DFT results

[ωB97M-V/SMD//B3LYP-D4] Ti(OH)3-NHTi(OH)3 + H2O2 reaction (aq, Ti–N cleavage, O–O retained, cluster model of oxidized Ti nitride surface), 3 additional explicit H₂O, etchant at 1 mol L⁻¹, path starting with binding of the new group at the metal center (remark: this method missed its lab check; includes the metal's uptake of water; the metal may hold too few waters; forms with a further bridge, which can be much lower, were left out): electronic energy of the fourth transition state relative to the separated reactants (Ti-N breaks and H transfer) = -99.2 kJ/mol, electronic energy of the product complex relative to the separated reactants = -186.2 kJ/mol